Relaxed structures from a DFT study of SiH2CH3 adsorbed on Si-terminated CoSi2(111) precovered with 3.4 acac per nm²

They can include metastable forms and reference structures, such as a clean host or a free molecule. Learned potentials proposed many of the starting structures, and made any amorphous part.

A slab (C26Co48H40O10Si97), relaxed in rev-vdW-DF2 with the first 72 atoms held:
221
Lattice="13.1029 0 0 -6.5515 11.3475 0 0 0 30" pbc="T T F"
Si 4.368 0 6
Si 10.919 0 6
Si 1.092 1.891 6
Si 7.643 1.891 6
Si -2.184 3.783 6
Si 4.368 3.783 6
Si 1.092 5.674 6
Si 7.643 5.674 6
Si -2.184 7.565 6
Si 4.368 7.565 6
Si -5.46 9.456 6
Si 1.092 9.456 6
Co 2.184 0 6.772
Co 8.735 0 6.772
Co -1.092 1.891 6.772
Co 5.46 1.891 6.772
Co 2.184 3.783 6.772
Co 8.735 3.783 6.772
Co -1.092 5.674 6.772
Co 5.459 5.674 6.772
Co -4.368 7.565 6.772
Co 2.184 7.565 6.772
Co -1.092 9.456 6.772
Co 5.459 9.456 6.772
Si 0 0 7.544
Si 6.551 0 7.544
Si 3.276 1.891 7.544
Si 9.827 1.891 7.544
Si 0 3.783 7.544
Si 6.551 3.783 7.544
Si -3.276 5.674 7.544
Si 3.276 5.674 7.544
Si 0 7.565 7.544
Si 6.551 7.565 7.544
Si -3.276 9.456 7.544
Si 3.276 9.456 7.544
Si 2.184 0 9.088
Si 8.735 0 9.088
Si -1.092 1.891 9.088
Si 5.46 1.891 9.088
Si 2.184 3.783 9.088
Si 8.735 3.783 9.088
Si -1.092 5.674 9.088
Si 5.459 5.674 9.088
Si -4.368 7.565 9.088
Si 2.184 7.565 9.088
Si -1.092 9.456 9.088
Si 5.459 9.456 9.088
Co 0 0 9.861
Co 6.551 0 9.861
Co 3.276 1.891 9.861
Co 9.827 1.891 9.861
Co 0 3.783 9.861
Co 6.551 3.783 9.861
Co -3.276 5.674 9.861
Co 3.276 5.674 9.861
Co 0 7.565 9.861
Co 6.551 7.565 9.861
Co -3.276 9.456 9.861
Co 3.276 9.456 9.861
Si 4.368 0 10.633
Si 10.919 0 10.633
Si 1.092 1.891 10.633
Si 7.643 1.891 10.633
Si -2.184 3.783 10.633
Si 4.368 3.783 10.633
Si 1.092 5.674 10.633
Si 7.643 5.674 10.633
Si -2.184 7.565 10.633
Si 4.368 7.565 10.633
Si -5.46 9.456 10.633
Si 1.092 9.456 10.633
Si 6.565 0.023 12.137
Si 9.82 1.9 12.132
Si 6.502 3.792 12.143
Si -3.259 5.709 12.138
Si 3.264 5.66 12.14
Si 6.561 7.595 12.138
Si -3.277 9.444 12.141
Si 3.287 9.476 12.138
Si 6.527 11.313 12.131
Si 3.27 1.932 12.156
Si 0.033 3.808 12.151
Si 0.037 7.525 12.157
Co 1.069 1.876 12.89
Co 4.38 0.034 12.975
Co 10.911 0.03 13.027
Co 7.629 1.931 13.019
Co -2.151 3.826 12.978
Co 7.643 5.711 12.967
Co -2.143 7.577 13.034
Co 4.382 7.599 12.989
Co 1.119 9.469 13.002
Co 4.293 3.806 13.149
Co -5.445 9.467 13.052
Co 1.156 5.616 13.167
Si 2.172 0.031 13.493
Si -1.081 1.904 13.507
Si 8.747 3.818 13.453
Si 5.457 5.689 13.51
Si -1.071 9.473 13.492
Si 8.719 0.016 13.558
Si 5.437 1.911 13.582
Si -1.054 5.665 13.596
Si -4.356 7.561 13.589
Si 2.204 7.561 13.551
Si 5.458 9.465 13.577
Si 2.087 3.63 13.795
Si 0.759 1.415 15.201
Si 10.521 3.149 15.194
Si 7.28 5.063 15.232
Si 0.744 8.786 15.242
Si -2.546 10.664 15.165
Si 7.24 1.218 15.266
Si -2.547 6.873 15.265
Si 4.035 6.923 15.265
Si 7.261 8.8 15.33
Si 3.96 10.695 15.253
Si 3.91 3.141 15.416
Co 8.326 3.114 15.508
Si 0.748 4.969 15.474
Co 11.592 1.245 15.626
Co 5.081 4.982 15.605
Co -1.463 8.76 15.593
Co -4.756 10.727 15.604
Co 5.039 1.208 15.721
Co -1.466 4.974 15.716
Co 1.844 6.87 15.674
Co 8.388 6.913 15.749
Co 5.054 8.821 15.715
Co 1.768 10.679 15.706
Co 1.789 3.131 16.362
Si 2.906 1.147 16.488
Si 9.399 1.286 16.546
Si 6.185 3.121 16.482
Si -3.62 8.858 16.544
Si 6.209 10.778 16.482
Si 9.393 4.92 16.572
Si 6.157 6.852 16.598
Si -0.319 6.961 16.556
Si -0.449 10.632 16.575
Si -0.519 3.043 16.689
Si 3.012 5.082 16.736
Si 2.811 8.757 16.651
H -2.379 6.61 17.728
H 4.154 10.458 17.707
O 6.701 3.158 18.131
O 9.055 1.589 18.212
O -3.506 9.266 18.217
O -0.107 7.254 18.339
O -0.475 10.747 18.299
O 6.45 10.905 18.258
O -0.332 2.943 18.352
C 1.158 3.055 18.389
O 9.296 4.729 18.379
O 3.353 5.272 18.399
O 2.528 8.831 18.492
H 1.459 0.877 18.604
C -2.167 6.316 18.751
C 4.304 10.277 18.767
Si 5.998 7.124 18.886
C 1.659 1.812 19.136
H 6.763 8.379 19.135
C -3.004 5.331 19.234
C -0.949 6.791 19.224
C 5.585 10.603 19.188
H 2.735 1.903 19.321
C 6.568 2.646 19.319
C 1.441 4.164 19.337
H 4.6 7.428 19.273
C 3.331 9.455 19.315
H 4.765 1.563 19.371
C 2.463 5.028 19.406
C -3.076 9.13 19.443
C 8.945 1.92 19.464
C -0.761 10.324 19.503
H 4.545 3.312 19.551
H 7.482 5.278 19.727
H 11.044 2.147 19.827
C 5.188 2.47 19.845
H 8.766 7.482 19.942
C 7.72 2.3 20.028
C -1.886 9.639 19.967
H 1.15 1.759 20.122
C 6.608 5.816 20.107
H 1.212 10.915 20.085
H 0.831 4.077 20.248
C 10.153 1.718 20.319
H 5.811 5.079 20.272
H 10.334 0.639 20.4
H 2.733 6.865 20.45
C -4.001 8.427 20.388
C 2.784 5.791 20.65
C -0.48 6.781 20.64
H -4.906 9.023 20.562
C 6.103 10.615 20.592
C 0.248 10.695 20.552
H -5.93 10.85 20.585
C 10.067 4.872 20.655
H 0.397 7.43 20.733
H 9.185 4.248 20.829
C 3.17 9.22 20.786
H 5.169 2.332 20.936
H -2.131 4.287 20.885
H -0.183 5.761 20.927
H 3.813 5.573 20.979
H 2.212 8.738 20.999
H -1.811 9.453 21.04
H 6.477 0.246 21.102
H 7.643 2.23 21.115
H 6.855 6.276 21.078
H 3.975 8.562 21.149
H 5.945 9.639 21.074
H 12.137 0.027 21.198
H 10.024 2.137 21.324
H -3.06 5.732 21.338
H -1.27 7.112 21.327
H 0.355 9.889 21.29
H 3.231 10.165 21.347
H -3.52 8.23 21.356
H 2.098 5.529 21.465

A slab (C26Co48H40O10Si97), relaxed in rev-vdW-DF2 with the first 72 atoms held:
221
Lattice="13.1029 0 0 -6.5515 11.3475 0 0 0 30" pbc="T T F"
Si 4.368 0 6
Si 10.919 0 6
Si 1.092 1.891 6
Si 7.643 1.891 6
Si -2.184 3.783 6
Si 4.368 3.783 6
Si 1.092 5.674 6
Si 7.643 5.674 6
Si -2.184 7.565 6
Si 4.368 7.565 6
Si -5.46 9.456 6
Si 1.092 9.456 6
Co 2.184 0 6.772
Co 8.735 0 6.772
Co -1.092 1.891 6.772
Co 5.46 1.891 6.772
Co 2.184 3.783 6.772
Co 8.735 3.783 6.772
Co -1.092 5.674 6.772
Co 5.459 5.674 6.772
Co -4.368 7.565 6.772
Co 2.184 7.565 6.772
Co -1.092 9.456 6.772
Co 5.459 9.456 6.772
Si 0 0 7.544
Si 6.551 0 7.544
Si 3.276 1.891 7.544
Si 9.827 1.891 7.544
Si 0 3.783 7.544
Si 6.551 3.783 7.544
Si -3.276 5.674 7.544
Si 3.276 5.674 7.544
Si 0 7.565 7.544
Si 6.551 7.565 7.544
Si -3.276 9.456 7.544
Si 3.276 9.456 7.544
Si 2.184 0 9.088
Si 8.735 0 9.088
Si -1.092 1.891 9.088
Si 5.46 1.891 9.088
Si 2.184 3.783 9.088
Si 8.735 3.783 9.088
Si -1.092 5.674 9.088
Si 5.459 5.674 9.088
Si -4.368 7.565 9.088
Si 2.184 7.565 9.088
Si -1.092 9.456 9.088
Si 5.459 9.456 9.088
Co 0 0 9.861
Co 6.551 0 9.861
Co 3.276 1.891 9.861
Co 9.827 1.891 9.861
Co 0 3.783 9.861
Co 6.551 3.783 9.861
Co -3.276 5.674 9.861
Co 3.276 5.674 9.861
Co 0 7.565 9.861
Co 6.551 7.565 9.861
Co -3.276 9.456 9.861
Co 3.276 9.456 9.861
Si 4.368 0 10.633
Si 10.919 0 10.633
Si 1.092 1.891 10.633
Si 7.643 1.891 10.633
Si -2.184 3.783 10.633
Si 4.368 3.783 10.633
Si 1.092 5.674 10.633
Si 7.643 5.674 10.633
Si -2.184 7.565 10.633
Si 4.368 7.565 10.633
Si -5.46 9.456 10.633
Si 1.092 9.456 10.633
Si 6.566 0.018 12.131
Si 9.824 1.902 12.133
Si 6.509 3.8 12.142
Si -3.26 5.699 12.14
Si 3.264 5.663 12.139
Si 6.562 7.591 12.138
Si -3.277 9.443 12.136
Si 3.288 9.468 12.137
Si 6.524 11.312 12.131
Si 3.261 1.932 12.151
Si 0.026 3.805 12.153
Si 0.037 7.518 12.154
Co 1.062 1.872 12.895
Co 4.379 0.036 12.971
Co 10.908 0.024 13.029
Co 7.638 1.93 13.011
Co -2.158 3.819 12.999
Co 7.648 5.712 12.974
Co -2.144 7.566 13.03
Co 4.385 7.593 12.998
Co 1.115 9.461 13.002
Co 4.293 3.812 13.132
Co -5.443 9.465 13.05
Co 1.152 5.614 13.166
Si 2.171 0.029 13.494
Si -1.088 1.898 13.52
Si 5.442 1.921 13.539
Si 8.739 3.813 13.483
Si 5.459 5.683 13.523
Si -1.078 9.464 13.473
Si 8.717 0.006 13.551
Si -1.054 5.657 13.604
Si -4.353 7.562 13.587
Si 2.207 7.554 13.552
Si 5.462 9.461 13.572
Si 2.09 3.629 13.792
Si -2.555 10.627 15.141
Si 7.236 1.218 15.229
Si 0.75 1.404 15.2
Si 10.496 3.141 15.215
Si 7.275 5.062 15.237
Si 0.725 8.755 15.231
Si 3.95 10.674 15.244
Si -2.562 6.844 15.264
Si 4.039 6.907 15.274
Si 7.272 8.788 15.328
Si 3.931 3.135 15.397
Si 0.744 4.961 15.471
Co 5.026 1.187 15.624
Co 11.569 1.234 15.642
Co 8.294 3.113 15.563
Co 5.096 4.967 15.632
Co -1.483 8.723 15.563
Co -4.749 10.712 15.611
Co -1.47 4.956 15.73
Co 1.842 6.859 15.676
Co 8.388 6.901 15.744
Co 5.063 8.811 15.703
Co 1.747 10.655 15.707
Co 1.803 3.13 16.337
Si 2.915 1.14 16.441
Si 9.38 1.243 16.522
Si -0.457 10.649 16.473
Si 6.22 10.777 16.466
Si 6.179 3.068 16.56
Si 9.378 4.915 16.595
Si -0.329 6.945 16.564
Si 6.162 6.856 16.608
Si 2.816 8.74 16.639
Si -3.629 8.849 16.606
Si -0.507 3.024 16.692
Si 3.017 5.067 16.736
H -2.399 6.605 17.746
H 4.254 10.331 17.671
O -1.227 10.546 18.041
O 8.711 1.555 18.12
O 6.482 10.947 18.238
O 6.026 2.836 18.285
O -0.271 2.876 18.347
C 1.211 3.049 18.369
O 9.277 4.734 18.415
O 3.352 5.289 18.393
O -0.135 7.274 18.361
O -3.721 9.035 18.356
O 2.601 8.79 18.488
H 1.564 0.883 18.589
C 4.365 10.246 18.748
C -2.192 6.328 18.776
Si 6.003 7.132 18.896
C 1.802 1.829 19.088
H 2.891 1.943 19.153
C -0.976 6.811 19.247
H 6.771 8.379 19.177
C 5.624 10.646 19.173
C 1.449 4.168 19.319
C -3.031 5.348 19.267
H 4.609 7.432 19.295
C 3.389 9.443 19.308
C -1.046 10.263 19.288
C 8.787 1.935 19.358
C 2.455 5.052 19.392
H 0.872 11.204 19.404
H 10.896 2.332 19.517
C 6.343 2.573 19.519
C -3.283 9.131 19.585
H 0.835 9.45 19.59
H 7.435 5.218 19.689
C 0.313 10.381 19.863
H 10.373 0.739 20.029
C 7.622 2.323 20.032
C -2.099 9.724 20.033
H 1.402 1.778 20.124
C 10.092 1.8 20.058
C 6.57 5.769 20.072
H 4.407 3.268 20.162
H 0.818 4.081 20.215
H 5.742 5.057 20.175
H 8.713 7.455 20.305
H 4.699 1.535 20.392
H 2.64 6.921 20.393
C 5.17 2.533 20.456
C 2.737 5.856 20.62
C -4.145 8.476 20.625
C 6.113 10.769 20.58
H -5.912 10.958 20.583
C 10.03 4.902 20.694
C -0.525 6.815 20.669
H -5.103 8.999 20.734
H 0.359 7.453 20.775
C 3.198 9.283 20.787
H -2.171 4.316 20.935
H 9.145 4.281 20.869
H 3.772 5.691 20.959
H -0.246 5.795 20.975
H 2.248 8.797 21.025
H 0.295 10.486 20.957
H 12.168 0.264 21.09
H 10.043 2.141 21.099
H 7.695 2.359 21.121
H 6.803 6.171 21.073
H -1.913 9.63 21.104
H 4.009 8.662 21.201
H 5.892 9.858 21.155
H -1.322 7.166 21.338
H 3.234 10.263 21.287
H 2.057 5.584 21.438
H -3.099 5.766 21.371
H 5.475 2.696 21.498
H -3.643 8.452 21.601

A slab (C26Co48H40O10Si97), relaxed in rev-vdW-DF2 with the first 72 atoms held:
221
Lattice="13.1029 0 0 -6.5515 11.3475 0 0 0 30" pbc="T T F"
Si 4.368 0 6
Si 10.919 0 6
Si 1.092 1.891 6
Si 7.643 1.891 6
Si -2.184 3.783 6
Si 4.368 3.783 6
Si 1.092 5.674 6
Si 7.643 5.674 6
Si -2.184 7.565 6
Si 4.368 7.565 6
Si -5.46 9.456 6
Si 1.092 9.456 6
Co 2.184 0 6.772
Co 8.735 0 6.772
Co -1.092 1.891 6.772
Co 5.46 1.891 6.772
Co 2.184 3.783 6.772
Co 8.735 3.783 6.772
Co -1.092 5.674 6.772
Co 5.459 5.674 6.772
Co -4.368 7.565 6.772
Co 2.184 7.565 6.772
Co -1.092 9.456 6.772
Co 5.459 9.456 6.772
Si 0 0 7.544
Si 6.551 0 7.544
Si 3.276 1.891 7.544
Si 9.827 1.891 7.544
Si 0 3.783 7.544
Si 6.551 3.783 7.544
Si -3.276 5.674 7.544
Si 3.276 5.674 7.544
Si 0 7.565 7.544
Si 6.551 7.565 7.544
Si -3.276 9.456 7.544
Si 3.276 9.456 7.544
Si 2.184 0 9.088
Si 8.735 0 9.088
Si -1.092 1.891 9.088
Si 5.46 1.891 9.088
Si 2.184 3.783 9.088
Si 8.735 3.783 9.088
Si -1.092 5.674 9.088
Si 5.459 5.674 9.088
Si -4.368 7.565 9.088
Si 2.184 7.565 9.088
Si -1.092 9.456 9.088
Si 5.459 9.456 9.088
Co 0 0 9.861
Co 6.551 0 9.861
Co 3.276 1.891 9.861
Co 9.827 1.891 9.861
Co 0 3.783 9.861
Co 6.551 3.783 9.861
Co -3.276 5.674 9.861
Co 3.276 5.674 9.861
Co 0 7.565 9.861
Co 6.551 7.565 9.861
Co -3.276 9.456 9.861
Co 3.276 9.456 9.861
Si 4.368 0 10.633
Si 10.919 0 10.633
Si 1.092 1.891 10.633
Si 7.643 1.891 10.633
Si -2.184 3.783 10.633
Si 4.368 3.783 10.633
Si 1.092 5.674 10.633
Si 7.643 5.674 10.633
Si -2.184 7.565 10.633
Si 4.368 7.565 10.633
Si -5.46 9.456 10.633
Si 1.092 9.456 10.633
Si 6.559 0.024 12.132
Si 9.82 1.912 12.131
Si 6.503 3.802 12.141
Si -3.259 5.71 12.143
Si 3.265 5.657 12.142
Si 6.564 7.597 12.141
Si -3.276 9.442 12.146
Si 3.296 9.471 12.131
Si 6.539 11.311 12.132
Si 3.269 1.927 12.157
Si 0.031 3.807 12.155
Si 0.039 7.525 12.155
Co 1.075 1.87 12.897
Co 4.376 0.028 12.99
Co 10.924 0.034 13.005
Co 7.623 1.947 13.009
Co -2.161 3.828 12.981
Co 7.645 5.719 12.96
Co -2.137 7.572 13.038
Co 4.386 7.596 12.992
Co 1.129 9.475 12.99
Co 4.302 3.805 13.143
Co -5.441 9.463 13.064
Co 1.154 5.617 13.163
Si 2.171 0.022 13.525
Si 8.727 0.031 13.51
Si -1.083 1.913 13.5
Si 8.737 3.823 13.479
Si 5.458 5.686 13.519
Si 2.209 7.56 13.543
Si -1.062 9.469 13.479
Si 5.435 1.909 13.572
Si -1.059 5.664 13.603
Si -4.345 7.556 13.603
Si 5.461 9.464 13.576
Si 2.099 3.631 13.794
Si 7.243 1.226 15.233
Si 0.753 1.395 15.196
Si 10.483 3.164 15.205
Si 7.283 5.104 15.225
Si 0.766 8.786 15.22
Si -2.55 10.628 15.175
Si 3.971 10.695 15.213
Si -2.549 6.885 15.328
Si 4.055 6.924 15.272
Si 7.249 8.81 15.338
Si 3.951 3.125 15.407
Si 0.753 4.977 15.458
Co 11.563 1.256 15.606
Co 8.278 3.144 15.571
Co 5.103 4.974 15.633
Co -1.424 8.749 15.567
Co 1.789 10.686 15.62
Co 5.042 1.164 15.692
Co -1.47 4.971 15.72
Co 1.859 6.873 15.667
Co 5.051 8.838 15.729
Co -4.756 10.715 15.672
Co 8.387 6.944 15.772
Co 1.815 3.136 16.309
Si 2.918 1.149 16.478
Si 9.372 1.273 16.512
Si -0.291 6.955 16.543
Si -0.388 10.627 16.536
Si 6.181 10.81 16.509
Si -0.495 3.02 16.628
Si 6.185 3.088 16.565
Si 9.364 4.949 16.587
Si 6.165 6.874 16.619
Si -3.59 8.85 16.574
Si 2.805 8.784 16.635
Si 3.028 5.078 16.719
H 4.036 10.582 17.657
H -1.615 5.375 17.887
O 8.724 1.589 18.141
O -2.903 9.078 18.207
O -0.274 2.837 18.279
O 5.923 2.819 18.272
C 1.185 3.097 18.338
O -0.152 7.255 18.308
O -0.167 10.535 18.26
O 6.307 11.098 18.296
O 9.153 4.947 18.387
O 3.306 5.295 18.39
O 2.458 8.925 18.467
H 1.601 0.974 18.662
C 4.14 10.476 18.731
C -1.863 5.818 18.864
Si 5.854 7.217 18.885
C 1.822 1.946 19.119
H 4.467 7.677 19.111
H -5.152 10.115 19.149
H 2.909 2.091 19.17
H 10.921 2.678 19.218
C 1.306 4.286 19.219
C -0.963 6.812 19.234
C -3.057 9.873 19.242
C 5.386 10.858 19.194
C 8.813 2.212 19.279
C 2.292 5.188 19.303
C -3.149 5.543 19.26
H 6.726 8.363 19.274
C 3.204 9.617 19.287
C 6.335 2.733 19.504
C -0.662 10.691 19.453
H 6.914 5.153 19.824
C -1.999 10.556 19.831
C 10.147 2.35 19.93
C 7.658 2.632 19.949
H 2.168 7.185 19.941
C -4.38 9.905 19.901
H 0.543 4.312 20.008
C 6.11 5.829 20.127
H 1.289 11.287 20.112
H 1.428 1.938 20.159
H 4.409 3.417 20.176
H 5.176 5.263 20.156
H 10.473 1.364 20.292
H -4.614 8.915 20.328
C 2.36 6.204 20.388
H 8.639 6.78 20.401
C 5.216 2.752 20.507
C 0.328 10.988 20.539
H 4.782 1.741 20.573
C 9.334 5.938 20.557
C -0.841 7.456 20.574
H 0.059 8.078 20.592
C 5.817 10.967 20.622
H 0.027 0.404 20.712
H -4.419 10.662 20.693
H 10.115 3.043 20.781
H -1.711 8.104 20.769
C 3.079 9.368 20.762
H -2.222 10.941 20.83
H 3.358 6.234 20.851
H 7.795 2.849 21.011
H 8.734 5.107 20.955
H 2.159 8.831 20.998
H 6.261 10.013 20.952
H 6.322 6.213 21.139
H 3.927 8.751 21.1
H 6.514 0.432 21.208
H 1.615 5.995 21.168
H 0.472 10.095 21.167
H -3.013 6.223 21.294
H 3.096 10.312 21.323
H 4.981 11.197 21.289
H -0.786 6.702 21.372
H 5.566 3.049 21.505

A slab (C26Co48H40O10Si97), relaxed in rev-vdW-DF2 with the first 72 atoms held:
221
Lattice="13.1029 0 0 -6.5515 11.3475 0 0 0 30" pbc="T T F"
Si 4.368 0 6
Si 10.919 0 6
Si 1.092 1.891 6
Si 7.643 1.891 6
Si -2.184 3.783 6
Si 4.368 3.783 6
Si 1.092 5.674 6
Si 7.643 5.674 6
Si -2.184 7.565 6
Si 4.368 7.565 6
Si -5.46 9.456 6
Si 1.092 9.456 6
Co 2.184 0 6.772
Co 8.735 0 6.772
Co -1.092 1.891 6.772
Co 5.46 1.891 6.772
Co 2.184 3.783 6.772
Co 8.735 3.783 6.772
Co -1.092 5.674 6.772
Co 5.459 5.674 6.772
Co -4.368 7.565 6.772
Co 2.184 7.565 6.772
Co -1.092 9.456 6.772
Co 5.459 9.456 6.772
Si 0 0 7.544
Si 6.551 0 7.544
Si 3.276 1.891 7.544
Si 9.827 1.891 7.544
Si 0 3.783 7.544
Si 6.551 3.783 7.544
Si -3.276 5.674 7.544
Si 3.276 5.674 7.544
Si 0 7.565 7.544
Si 6.551 7.565 7.544
Si -3.276 9.456 7.544
Si 3.276 9.456 7.544
Si 2.184 0 9.088
Si 8.735 0 9.088
Si -1.092 1.891 9.088
Si 5.46 1.891 9.088
Si 2.184 3.783 9.088
Si 8.735 3.783 9.088
Si -1.092 5.674 9.088
Si 5.459 5.674 9.088
Si -4.368 7.565 9.088
Si 2.184 7.565 9.088
Si -1.092 9.456 9.088
Si 5.459 9.456 9.088
Co 0 0 9.861
Co 6.551 0 9.861
Co 3.276 1.891 9.861
Co 9.827 1.891 9.861
Co 0 3.783 9.861
Co 6.551 3.783 9.861
Co -3.276 5.674 9.861
Co 3.276 5.674 9.861
Co 0 7.565 9.861
Co 6.551 7.565 9.861
Co -3.276 9.456 9.861
Co 3.276 9.456 9.861
Si 4.368 0 10.633
Si 10.919 0 10.633
Si 1.092 1.891 10.633
Si 7.643 1.891 10.633
Si -2.184 3.783 10.633
Si 4.368 3.783 10.633
Si 1.092 5.674 10.633
Si 7.643 5.674 10.633
Si -2.184 7.565 10.633
Si 4.368 7.565 10.633
Si -5.46 9.456 10.633
Si 1.092 9.456 10.633
Si 6.563 0.021 12.132
Si 9.82 1.907 12.133
Si 6.505 3.798 12.141
Si -3.259 5.705 12.141
Si 3.262 5.66 12.141
Si 6.562 7.595 12.138
Si -3.276 9.441 12.14
Si 3.288 9.471 12.135
Si 6.527 11.314 12.13
Si 3.265 1.933 12.154
Si 0.026 3.809 12.154
Si 0.037 7.523 12.156
Co 1.063 1.877 12.892
Co 4.379 0.033 12.98
Co 10.912 0.03 13.02
Co 7.628 1.937 13.015
Co -2.16 3.825 12.993
Co 7.647 5.714 12.963
Co -2.141 7.571 13.037
Co 4.382 7.596 12.993
Co 1.12 9.468 13.003
Co 4.296 3.809 13.137
Co -5.444 9.466 13.051
Co 1.152 5.617 13.168
Si 2.17 0.033 13.488
Si 8.719 0.019 13.535
Si -1.089 1.905 13.517
Si 8.738 3.817 13.479
Si 5.459 5.687 13.512
Si -1.07 9.47 13.485
Si 5.437 1.915 13.564
Si -1.055 5.66 13.607
Si -4.354 7.56 13.594
Si 2.205 7.558 13.552
Si 5.458 9.463 13.572
Si 2.091 3.631 13.796
Si 7.233 1.214 15.244
Si 0.745 1.413 15.197
Si 10.492 3.153 15.213
Si 7.284 5.086 15.228
Si 0.746 8.773 15.238
Si -2.552 10.639 15.156
Si 3.959 10.684 15.232
Si -2.544 6.869 15.271
Si 4.039 6.913 15.268
Si 7.251 8.8 15.323
Si 3.937 3.132 15.403
Si 0.744 4.969 15.472
Co 11.566 1.247 15.639
Co 8.287 3.126 15.559
Co 5.098 4.973 15.615
Co -1.452 8.75 15.579
Co -4.765 10.725 15.595
Co 5.032 1.18 15.674
Co -1.472 4.965 15.736
Co 1.846 6.865 15.679
Co 5.05 8.818 15.712
Co 1.766 10.671 15.665
Co 8.395 6.929 15.77
Co 1.805 3.134 16.331
Si 2.908 1.143 16.448
Si 9.374 1.255 16.517
Si 6.184 3.091 16.548
Si -3.628 8.859 16.529
Si 6.208 10.787 16.479
Si 9.373 4.927 16.599
Si 6.159 6.854 16.602
Si -0.312 6.959 16.569
Si 2.808 8.762 16.645
Si -0.443 10.634 16.569
Si -0.506 3.03 16.687
Si 3.025 5.071 16.726
H -2.356 6.569 17.714
H 4.172 10.458 17.676
O 8.688 1.578 18.113
O -3.251 9.424 18.127
O -0.266 2.865 18.34
O 5.995 2.929 18.267
O -0.419 10.757 18.299
O 6.448 10.964 18.261
C 1.212 3.053 18.365
O 9.251 4.781 18.415
O 3.355 5.279 18.386
O -0.128 7.29 18.352
O 2.521 8.872 18.487
H 1.582 0.892 18.608
C 4.3 10.32 18.745
C -2.185 6.344 18.762
Si 5.955 7.187 18.876
C 1.813 1.845 19.098
H 6.67 8.475 19.099
H 2.902 1.969 19.166
C -0.985 6.854 19.24
H 4.543 7.454 19.234
C 5.568 10.677 19.181
C 8.781 2.031 19.324
C 1.431 4.189 19.301
C -3.058 5.403 19.268
C 3.323 9.51 19.301
C 2.433 5.076 19.372
C -3.014 9.285 19.398
H 10.887 2.456 19.469
C 6.349 2.73 19.502
C -0.728 10.443 19.527
H 7.393 5.312 19.731
H -4.328 7.647 19.748
H 10.389 0.865 20.006
C 10.091 1.921 20.02
C 7.636 2.488 19.99
C -1.878 9.817 20.012
H 1.409 1.802 20.134
H 4.44 3.486 20.147
C 6.601 5.943 20.147
H 1.256 11.023 20.079
H 0.772 4.129 20.178
C -4.034 8.589 20.231
H 2.508 6.982 20.299
H -4.946 9.198 20.296
H 4.702 1.761 20.442
C 5.194 2.751 20.462
H 5.778 5.288 20.459
C 2.672 5.935 20.569
C 6.047 10.746 20.598
C 0.293 10.832 20.56
H -6.014 11.083 20.619
C 9.961 5.019 20.712
C -0.551 6.905 20.666
H 0.284 7.608 20.764
C 3.169 9.296 20.776
H 9.094 4.377 20.886
H 3.716 5.845 20.908
H -2.228 4.487 21.021
H -0.2 5.911 20.983
H 6.984 6.458 21.044
H 2.202 8.844 21.008
H 6.542 0.399 21.092
H 10.044 2.278 21.055
H 7.735 2.582 21.074
H 3.96 8.617 21.137
H -1.861 9.68 21.095
H 5.973 9.758 21.078
H 11.991 0.101 21.189
H -3.665 8.392 21.247
H -3.232 5.916 21.342
H -1.373 7.205 21.327
H 0.395 10.04 21.314
H 3.264 10.247 21.322
H 2.011 5.655 21.399
H 5.518 2.95 21.492
